MACE-MPA-0 (machine-learned potential) predicts that the (100) surface of MnPt7Ge2 in I4/mmm (7.9 Å film) has a γ_surf of 1.61 J/m².
PBEsol gives a (010)-oriented surface of monoclinic ordered GaP0.5As0.5 in P2_1/m (9.8 Å film) a γ_surf of 0.82 J/m².
PET-OMat-S (machine-learned potential) predicts that a (010)-oriented surface of orthorhombic Sc2Ru3Al in Cmmm (19.7 Å film) has a γ_surf of 1.69 J/m².
HSE06 gives the (010) surface of CaPtSi in Pnma (6.5 Å film) (remark: doubtful: it includes the strain energy of another functional's geometry) a γ_surf of 1.06 J/m².